Computed values

- Ti₃Mo₂Si₂C₇ [R3m], -2.25% biaxial (0001) strain at constant perpendicular cell length: r2SCAN meta-GGA calculated E_gap 0.0 eV
- Si2Se3O [C2]: HSE06 hybrid DFT calculated E_gap 3.5 eV
- GeTe2 [P42/mnm]: SOGGA11 calculated E_gap 0.0 eV; vs measured: GeTe2 (cubic): optical gap 0.7 eV (film, annealed at 200 °C, crystallised, some Te-Te bonds, Tauc plot)
- Pb₂SeS₃ [Pm]: HSE06 hybrid DFT calculated E_gap 1.3 eV
- Cs3RbCu2P2 [Pm]: DFT-LDA calculated E_gap 0.6 eV
- Ca₅Mg [P6̄m2]: HSE06 hybrid DFT calculated E_gap 0.0 eV
- NaLiZrSe₃ [C2/m], +1.6% biaxial (001) strain at constant perpendicular cell length: HSE06 hybrid DFT calculated E_gap 2.0 eV
- K2AgIrCl6 [P-3m1], +0.5% uniaxial strain along [1-100]: DFT (PBEsol) calculated E_gap 1.8 eV